Simulation summary

With r²SCAN+rVV10, we obtain for W(110) on Mo-ended MoB2(0001) (rhombohedral MoB2 structure) an interfacial distance of 2.27 angstrom.
With HSE06 with spin–orbit coupling, we obtain for the Al0.375Ga0.625As0.8125Sb0.1875–In0.5625Al0.125Ga0.3125As heterointerface, strained to InP (001) a conduction band lineup (In0.5625Al0.125Ga0.3125As measured from Al0.375Ga0.625As0.8125Sb0.1875) of -0.508 eV, a valence band lineup (Al0.375Ga0.625As0.8125Sb0.1875 measured from In0.5625Al0.125Ga0.3125As) of 0.129 eV, a calculated energy gap of Al0.375Ga0.625As0.8125Sb0.1875 of 1.149 eV and a calculated energy gap of In0.5625Al0.125Ga0.3125As of 0.771 eV.